Calculated properties

| formula | space group | method | result |
|---|---|---|---|
| Co2Ni9As | P4/mmm | PBEsol+SOC | density of states within about 0.4 eV of the Fermi level 1.284 states/eV per atom; largest spin moment on one atom 1.698 μB; largest orbital moment on one atom, in size 0.097 μB |
| ZnPbSi4N2 | P-6m2 | optB88-vdW | energy of formation 0.21 eV per atom |